Calculated properties

When Hf3MnRu2 [P4/mmm, #123] is calculated with r²SCAN, the modulus of the Mn atomic spin moment with SO coupling is 2.75 μ_B.
When MoRu4Al3 [P4/mmm, #123] is calculated with r²SCAN, the intraband plasma frequency is 4.11 eV, the √⟨v_F²⟩ is 5.25 ×10⁵ m/s, the figure of merit ρ0λ is 17.0 ×10⁻¹⁶ Ω m², the min. plasma freq. is 3.47 eV, the largest principal value of ωp is 4.39 eV and the resistivity scaling figure of merit ρλ for the best axis is 15.4 ×10⁻¹⁶ Ω m².
We ran HSE06 on Ga2Si2O7 [P21/c] and found that its computed smallest direct band-gap energy Eg,dir is 5.87 eV and its computed band gap in the presence of spin-orbit coupling is 5.83 eV.
When SrScIn2 [Pmma, #51] is calculated with r²SCAN, the ε″ (interband, 3 eV) is 11 and the ε″ (interband, 5 eV) is 6.8.